Computed values

## 4H-SiC, V_{Si}, 4H structure, spin-1 center with net charge -2, k site of the Si sublattice, roughly Cs symmetry
r2SCAN on HSE06 geometries results
remark: such values missed their lab check; not fully relaxed; not corrected for spin contamination
spin-spin contribution to the zero-field splitting D: 1947 MHz
magnitude of the zero-field splitting parameter E (spin-spin contribution only): 164 MHz